Computed values

We ran r2SCAN on ZnMg₄Ca [Pmma, #51] and found that its bare intraband plasma frequency ħω_p is 4.96 eV, its lowest of the three principal unscreened plasma energies is 3.78 eV, its lowest bulk plasmon energy is 10.60 eV, its localized surface plasmon resonance quality factor −ε_1/ε_2 at 633 nm is 1.3, its solar absorptance of an opaque sample is 23 % and its luminous transmittance of a 10 nm thick film is 23 %.
When ZnCo₃Sc₂ [R3̄m, #166] is calculated with r2SCAN, the bare intraband plasma frequency ħω_p is 4.25 eV, the lowest of the three principal unscreened plasma energies is 3.78 eV, the lowest bulk plasmon energy is 13.94 eV, the localized surface plasmon resonance quality factor −ε_1/ε_2 at 633 nm is 0.13, the solar absorptance of an opaque sample is 40 % and the luminous transmittance of a 10 nm thick film is 24 %.
We ran r2SCAN on Al₄Ag₅ [P1̄, #2] and found that its bare intraband plasma frequency ħω_p is 6.03 eV, its lowest of the three principal unscreened plasma energies is 5.79 eV, its lowest bulk plasmon energy is 11.73 eV, its localized surface plasmon resonance quality factor −ε_1/ε_2 at 633 nm is 0.49, its solar absorptance of an opaque sample is 29 % and its luminous transmittance of a 10 nm thick film is 14 %.
We ran r2SCAN on FeRhPd [I4mm] and found that its bare intraband plasma frequency ħω_p is 5.91 eV, its lowest of the three principal unscreened plasma energies is 4.90 eV, its localized surface plasmon resonance quality factor −ε_1/ε_2 at 633 nm is 0.47, its solar absorptance of an opaque sample is 30 %, its luminous transmittance of a 10 nm thick film is 18 % and its width of the hyperbolic region is 0.00 eV.
We ran r2SCAN on CrLaGe₃ [P6₃/mmc, #194] and found that its bare intraband plasma frequency ħω_p is 2.14 eV, its lowest of the three principal unscreened plasma energies is 1.40 eV, its lowest bulk plasmon energy is 15.39 eV, its solar absorptance of an opaque sample is 46 %, its luminous transmittance of a 10 nm thick film is 16 % and its width of the hyperbolic region is 0.00 eV.
When Ga₂InAg₃ [Pmmn, #59] is calculated with r2SCAN, the bare intraband plasma frequency ħω_p is 6.87 eV, the lowest of the three principal unscreened plasma energies is 6.28 eV, the lowest bulk plasmon energy is 10.81 eV, the localized surface plasmon resonance quality factor −ε_1/ε_2 at 633 nm is 0.73, the solar absorptance of an opaque sample is 23 % and the luminous transmittance of a 10 nm thick film is 16 %.
When SnGa₂ZnSr [Imm2, #44] is calculated with r2SCAN, the bare intraband plasma frequency ħω_p is 4.07 eV, the lowest of the three principal unscreened plasma energies is 2.40 eV, the lowest bulk plasmon energy is 12.65 eV, the localized surface plasmon resonance quality factor −ε_1/ε_2 at 633 nm is 0.00, the solar absorptance of an opaque sample is 37 % and the luminous transmittance of a 10 nm thick film is 19 %.
When Ni₅SrSi₃ [Cmcm, #63] is calculated with r2SCAN, the bare intraband plasma frequency ħω_p is 3.05 eV, the lowest of the three principal unscreened plasma energies is 2.72 eV, the lowest bulk plasmon energy is 16.35 eV, the localized surface plasmon resonance quality factor −ε_1/ε_2 at 633 nm is 0.28, the solar absorptance of an opaque sample is 41 % and the luminous transmittance of a 10 nm thick film is 29 %.